Simulation summary

Calculations on a (110) slab of AlFe2W [P4/mmm, tetragonal] (16.1 Å thick) with HSEsol yield a density of states within about 0.2 eV of the Fermi energy of 0.270 states/eV per atom. With r²SCAN, we obtain for Hf on the Zr site in In5IrZr [P4/mmm, tetragonal] (1 of 4 replaced) a substitution energy E_sub of 0.72 eV. Calculations on a sheet of SnSSe [C2/c, monoclinic] (layer number N = 1) with LDA (remark: doubtful: it includes the strain energy of another functional's geometry) yield a formation energy per atom of -0.39 eV atom⁻¹. With OFR2, we obtain for a neutral H interstitial defect in GeSi4C2 [Cm, monoclinic] (42-atom cell, μi = μi(pure element)) (remark: doubtful: it includes the strain energy of another functional's geometry) an energy of formation of 0.46 eV. With PBEsol, we obtain for Co4Fe [P-3m1, trigonal] a formation energy per atom of 0.04 eV atom⁻¹. Calculations on a (11-20) slab of Bi2AgPt [P-3m1, trigonal] (8.9 Å thick) with v2-sregTM yield a work function φ of 4.34 eV. Calculations on the (100) surface of MoCoNi2Si5 [I-4m2] (7.5 Å film) with r²SCAN yield an average distance from each atom to its closest neighbor of 2.294 Å, a separation of the film's two opposite outermost atomic planes of 5.856 Å and a shortest interatomic distance of 2.199 Å. With PBEsol, we obtain for a (110) slab of CoMn3 [Fm-3m, cubic] (4.0 Å thick) (remark: doubtful) a surface energy of 2.54 J m⁻². With r²SCAN+rVV10, we obtain for a neutral Fe antisite on the Mn site (8-fold site) in Ni4FeMn5 [P4/m, tetragonal] (30-atom cell, μi = μi(pure element)) (remark: doubtful: it includes the strain energy of another functional's geometry) an energy of formation of 0.70 eV. With r²SCAN, we obtain for PtRh3 [I4/mmm, tetragonal] a compression modulus of 281 GPa. With PBEsol, we obtain for AlB2-type GdB2 a density of states within about 0.2 eV of the Fermi energy of 0.494 states/eV per atom, a mean Fermi velocity ⟨vF⟩ of 4.658 10⁵ m/s, a spin polarization near EF of -26.08 % and a maximum spin magnetic moment on a single atom of 7.015 μ_B. Calculations on AlTlSe2 [I4/mcm, tetragonal] with PBEsol yield a volume of 25.2 Å³/atom.